DFT results

- GaAs0.1875Sb0.8125/AlAs heterostructure grown on In0.375Ga0.625As(001): HSE06+SOC conduction band offset Ec(second layer) − Ec(first layer) -0.205 eV, valence band offset Ev(first layer) − Ev(second layer) 1.28 eV, theoretical energy gap of the first layer 0.679 eV, theoretical energy gap of the second layer 1.75 eV
- loellingite FeAs2(010)/tetragonal SnO2(100): r2SCAN+rVV10 with HSE06 band edges valence band offset Ev(film) − Ev(substrate) 2.22 eV, conduction band offset Ec(film) − Ec(substrate) 0.691 eV
- hexagonal BeO(11-20)/cubic BaS(100): r2SCAN+rVV10 work of separation W_sep 0.586 J m-2, minimum distance across the interface d_min 2.34 Å, dipole potential step across the interface 1.06 eV
- Cmm2 V2MoO8(010) on Cmcm Ta3N5(001): r2SCAN+rVV10 work of separation W_sep 1.41 J m-2, minimum distance across the interface d_min 1.98 Å, dipole potential step across the interface 1.96 eV
- cubic SiGe(110)/tetragonal SrAu2O4(110): r2SCAN+rVV10 work of separation W_sep 2.92 J m-2, minimum distance across the interface d_min 1.59 Å, dipole potential step across the interface 0.467 eV
- Fm-3m PtIn2(111) on P63mc MgTe(10-10): r2SCAN+rVV10 minimum distance across the interface d_min 2.75 Å, dipole potential step across the interface -0.738 eV
- (11-1)-oriented NbW9 surface [No. 2]: r²SCAN specific surface energy 3.76 J m-2
- P63/mmc Sr(0001) on Fm-3m MgO(100): r2SCAN+rVV10 (remark: this method failed a lab check: work of separation) work of separation W_sep 0.323 J m-2
- P63mc GaN(11-20) on R-3m CdCN2(01-12): r2SCAN+rVV10 work of separation W_sep 0.799 J m-2, minimum distance across the interface d_min 2.01 Å, dipole potential step across the interface 0.650 eV
- face-centered cubic Pt(100)/tetragonal AgAuF4(100): r2SCAN+rVV10 with HSE06 band edges (remark: this method failed a lab check: a barrier's change between two metals on one substrate) electron injection barrier 1.15 eV, hole injection barrier 1.15 eV
- LuBN2 [R-3c]: r²SCAN magnetic moment per atom 0.00 μB/atom
- Hf2RuZn [No. 225]: r²SCAN cell volume per atom 17.4 Å³ per atom